DFT results

crystal; symmetry; theory; result
chalcostibite-type copper antimony diselenide; -; r2SCAN+D4; "interlayer sliding barrier 24.56 meV/Å^2; barrier height for layer gliding (at the higher-barrier gap where there are two) 24.56 meV/Å^2"
CaGeN2; P212121; r2SCANh; computed energy band gap 4.20 eV